Calculated properties

Crystal	System	Theory	Remark	Result
decomposition step of surface-bound cyclic CCH(O)CH2CHCHCH to cyclic CCH(O)CHCHCHCH plus adsorbed H on Ru(10-11)	-	harmonic transition-state theory on RPBE//rev-vdW-DF2	-	decadic logarithm of the forward rate coefficient in s⁻¹ at 200 °C 8.9; decadic logarithm of the forward rate coefficient in s⁻¹ at 300 °C 9.6; decadic logarithm of the forward rate coefficient in s⁻¹ at 400 °C 10.1; log10 of the backward rate constant in site⁻¹ s⁻¹ at 300 °C and unit coverages 5.4
reaction MoCp2* + O* → Mo(cyclo[CCHCHCHCH])(Cp)* + OH* on Mo(111)	-	harmonic transition-state theory on optB88-vdW//rev-vdW-DF2	the same calculation in rev-vdW-DF2 missed its lab check on barriers	log10 of the site-normalized forward rate constant in s⁻¹ at unit coverages, 200 °C 2.5; log10 of the site-normalized forward rate constant in s⁻¹ at unit coverages, 300 °C 4.4; log10 of the site-normalized forward rate constant in s⁻¹ at unit coverages, 400 °C 5.7
elementary step Rh(acac)2* + H* → Rh(acac)* + acacH* over Rh(211)	Hacac: acetylacetone (enol), acac: acetylacetonate	harmonic transition-state theory on RPBE//rev-vdW-DF2	only an estimate, as no saddle converged	log10 of the site-normalized forward rate constant in s⁻¹ at unit coverages, 200 °C -3.9; log10 of the site-normalized forward rate constant in s⁻¹ at unit coverages, 300 °C -1.0; log10 of the site-normalized forward rate constant in s⁻¹ at unit coverages, 400 °C 1.0; log10 of the backward rate constant in site⁻¹ s⁻¹ at 300 °C and unit coverages -1.9